{"formula": "Ruddlesden-Popper Sr2TiO4", "sg": "I4/mmm", "xc": "PBE0", "remark": "of the electrons alone, at long wavelengths", "optical refractive index": 2.04, "linear birefringence": 0.0266}
{"formula": "NbYbSr₂O₆", "sg": "P2₁/c", "xc": "B3LYP", "remark": "of the electrons alone, at long wavelengths", "optical refractive index": 2.01, "linear birefringence": 0.00773}
{"formula": "inverse perovskite barium lithium fluoride", "xc": "B3LYP", "remark": "of the electrons alone, at long wavelengths", "optical refractive index": 1.55, "linear birefringence": 0.000, "experiment": "refractive index 1.64 (at 193 nm)"}
{"formula": "X2-Y2SiO5", "sg": "C2/c", "case": "on the r2SCAN structure", "xc": "r²SCAN with independent particles and HSE06's gap, at 589 nm", "optical refractive index": 1.80, "linear birefringence": 0.0249, "experiment": "refractive index 1.8 (monoclinic C, single crystal)"}
{"formula": "NaCl-type barium monoxide", "xc": "r²SCAN0", "remark": "of the electrons alone, at long wavelengths", "optical refractive index": 1.87, "linear birefringence": 0.000, "experiment": "refractive index 1.98 (at 589.3 nm, 293 K)"}
{"formula": "layered perovskite lanthanum dititanate", "sg": "P2₁", "case": "r2SCAN+rVV10 optimized structure", "xc": "r²SCAN", "remark": "of the electrons alone, at long wavelengths", "optical refractive index": 2.28, "linear birefringence": 0.107}
{"formula": "wolframite-type manganese(II) tungstate", "xc": "LDA", "remark": "of the electrons alone, at long wavelengths", "optical refractive index": 3.78, "linear birefringence": 0.651, "experiment": "refractive index 2.22 (huebnerite, at 589 nm), size of the birefringence 0.13 (hübnerite, single crystal, at 589 nm)"}
{"formula": "strontium pyroniobate (Sr₂Nb₂O₇)", "sg": "Cmc2₁", "xc": "PBE", "remark": "of the electrons alone, at long wavelengths", "optical refractive index": 2.16, "linear birefringence": 0.156, "experiment": "refractive index 2.06 (at 589 nm, least principal value)"}
{"formula": "zabuyelite (Li2CO3)", "sg": "C2/c", "xc": "HSE06+D3", "remark": "of the electrons alone, at long wavelengths", "optical refractive index": 1.52, "linear birefringence": 0.138, "experiment": "refractive index 1.43 (monoclinic, at 589 nm, lower of two listed values)"}
{"formula": "rocksalt silver(I) bromide", "case": "using r2SCAN+D4 cell and atomic positions", "xc": "r²SCAN", "remark": "of the electrons alone, at long wavelengths", "optical refractive index": 2.30, "linear birefringence": 0.000, "experiment": "refractive index 2.2 (infrared)"}
{"formula": "barite-type potassium chlorate(VII)", "xc": "BLYP", "remark": "of the electrons alone, at long wavelengths", "optical refractive index": 1.46, "linear birefringence": 0.00469, "experiment": "refractive index 1.4737 (orthorhombic)"}
{"formula": "LiAl(PO4)(OH)", "sg": "P-1", "xc": "r²SCAN0", "remark": "of the electrons alone, at long wavelengths", "optical refractive index": 1.59, "linear birefringence": 0.0268, "experiment": "refractive index 1.629 (at 589 nm, middle principal value)"}